[DFT (r2SCAN)] LiIO4 (P2/c, no. 13): ΔE_f = -0.77 eV per atom
[DFT (r2SCAN)] TcO2 (Pbcn, no. 60): total magnetic moment per atom = 0.00 μ_B/atom
[DFT (PBE)] Rb2Pd3Se4 (Fmmm, no. 69): ΔE_f = -0.73 eV per atom
[r²SCAN+rVV10] NbS3 (P2_1/m, no. 11): cell volume per atom = 18.2 Å^3/atom